Calculated properties

When CoCp(CO)2 adsorbed on α-cristobalite SiO2(101) with 4.9 Si-CH3 per nm² (not dissociated, surface concentration 0.61E14 cm-2) is calculated with r²SCAN+rVV10, the Bader net charge on the adsorbed molecule or its fragments is 0.02 e and the VL shift upon adsorption is 0.30 eV. When single H atom adsorbed on θ-CuAl₂(001) (Al termination) bearing 8.2 preadsorbed N per nm² (periodic surface cell of 1.46 square nanometres) is calculated with rev-vdW-DF2 (remark: the surface itself rearranges; the layer rearranges into a lower form than its reference; the search may have missed a lower arrangement of the layer; may include a further rebuilding of the surface), the net adsorbate charge (Bader partitioning of the electron density) is -0.81 e, the work function shift upon adsorption is -0.01 eV and the upper end of the adsorbate's harmonic vibrational spectrum is 1196 1/cm. We ran rev-vdW-DF2 on CH₂(ads) on TaSi₂(101̄2) (Si-term., 7.9 CH₃/nm² preadsorbed) (periodic surface cell of 1.53 square nanometres) (remark: the surface itself rearranges; an adsorbed state may be short-lived; the layer has a lower arrangement that the search missed) and found that its net adsorbate charge (Bader partitioning of the electron density) is -1.39 e, its work function shift upon adsorption is -0.15 eV and its upper end of the adsorbate's harmonic vibrational spectrum is 2937 1/cm. We ran rev-vdW-DF2 on CH₂CHCHCH adsorbed on the Al-terminated Ni₂Al₃(101̄1) surface and found that its net adsorbate charge (Bader partitioning of the electron density) is -2.24 e, its adsorption-induced work function change at a coverage of one adsorbate per 1.21 nm² is 0.00 eV and its upper end of the adsorbate's harmonic vibrational spectrum is 2987 1/cm.